DFT results

At the BEEF-vdW level, TaPtSe2Te2 [P-3m1] shows a near-Fermi-level density of states (DOS, window half-width ≈ 0.4 eV) of 0.400 states/eV per atom.

According to HSE06 hybrid DFT, hexagonal In3IrLa3Sn2 [P-62m] has a C33 of 135.2 GPa, a C44 of 63.76 GPa and a Poisson's ratio (Voigt–Reuss–Hill average) of 0.222.